First-principles data

ZnSnO2 (I4mm) by r2SCAN → highest zone-centre vibration of the computed cell 632.9 cm⁻¹
CuAu-I-type PtMn, (110) biaxial strain, ε = +0.75% by PET-OMat-S (machine-learned potential) → highest zone-centre vibration of the computed cell 228.5 cm⁻¹
tetragonal ordered Mg0.2Cd0.8Se0.2S0.8 (I-4) by HSE06 → highest zone-centre vibration of the computed cell 330.9 cm⁻¹, energy of mixing from MgCd4S5 and MgCd4Se5 in the I-4 structure -1.765 meV/atom
monoclinic ordered Zn0.5Cd1.5OS (C2) by HSE06 → highest zone-centre vibration of the computed cell 464.1 cm⁻¹, energy of mixing from Cd2OS and Zn2OS in the I-42d structure 1.605 meV/atom
orthorhombic YO2 (Amm2) by r2SCAN → highest zone-centre vibration of the computed cell 838.8 cm⁻¹
triclinic In2Ga2Al2Sb5As (P1) by PBEsol → highest zone-centre vibration of the computed cell 324.0 cm⁻¹, energy of mixing from InGaAlAs3 and InGaAlSb3 in the Cc structure 6.147 meV/atom
Hf2SnO6 (P-31m) by r2SCAN → highest zone-centre vibration of the computed cell 720.3 cm⁻¹
LaHfGe (Fmmm) by MACE-MPA-0 (machine-learned potential) → highest zone-centre vibration of the computed cell 144.3 cm⁻¹